Calculations on Zr4Ni4LiAg (space group No. 83) with r2SCAN yield a density of states within about 0.4 eV of the Fermi level of 0.686 states/eV per atom and an energy of mixing from Zr2Ni2Ag and Zr2Ni2Li in the P4/mbm structure of -5.348 meV/atom. Calculations on a V_Hf^0 center (8-fold site) in Hf5Si4 (space group No. 162) (54-atom simulation cell) with WC yield a density of states within about 0.4 eV of the Fermi level of 0.472 states/eV per atom. With r2SCAN, we obtain for a Pd_Co center in ErCoIn5 (space group No. 123) (1 in every 4 substituted) (remark: doubtful) a density of states within about 0.4 eV of the Fermi level of 0.637 states/eV per atom, a spin polarisation near the Fermi level of -44.48 % and a net spin moment of the cell of 10.93 μB. With PBEsol, we obtain for a V_Y^0 center (next to 1 P, 2 Sb and 3 Te) in Y8Sb3PTe4 (space group No. 166) (32-atom simulation cell) a density of states within about 0.4 eV of the Fermi level of 0.320 states/eV per atom. Calculations on Au14CuGe (space group No. 38) with LDA yield a density of states within about 0.4 eV of the Fermi level of 0.326 states/eV per atom. Calculations on ZrNb5Ir2 (space group No. 115) with MS1 yield a density of states within about 0.4 eV of the Fermi level of 0.654 states/eV per atom. With LDA, we obtain for a Bi_i^0 center in La5As4Bi (space group No. 139) (30-atom simulation cell) a density of states within about 0.4 eV of the Fermi level of 0.222 states/eV per atom. Calculations on T′-lanthanum cuprate with optPBE-vdW (remark: doubtful: the average over energy may be far from the value at the Fermi level itself, and can even change the other way) yield a density of states within about 0.4 eV of the Fermi level of 0.266 states/eV per atom. With HISS, we obtain for Ta5VCN5 (space group No. 156) a density of states within about 0.4 eV of the Fermi level of 0.194 states/eV per atom. With r2SCAN, we obtain for C substituting for N in U2N2Te (space group I4/mmm) (1 in 10) a density of states within about 0.4 eV of the Fermi level of 0.738 states/eV per atom, a spin polarisation near the Fermi level of 99.35 %, a net spin moment of the cell of 19 μB and a largest spin moment on one atom of 1.931 μB. Calculations on NbRh2Zn (space group No. 139) with r²SCAN+SOC yield a density of states within about 0.4 eV of the Fermi level of 0.356 states/eV per atom. With MS-B86bl, we obtain for La2YGaN (space group No. 123) a density of states within about 0.4 eV of the Fermi level of 0.496 states/eV per atom.